Formula; Space group; System; Theory; Remark; Result
hexagonal antiperovskite Ba3NSb; P63/mmc, #194; -; HSE06; -; ΔHf -1.0 eV per atom
NiAgAl; Cmcm; -; PBEsol; -; Debye temperature ΘD from the average sound velocity 314.9 K
MnCr2Se4; P-1, #2; biaxially strained by -1% in the (001) plane; r2SCAN; doubtful; theoretical VBM–CBM gap 0.8 eV
Sn2ClF5; I4mm, #107; -; HSE06; without LO-TO splitting; ω_max(Γ) 551 cm-1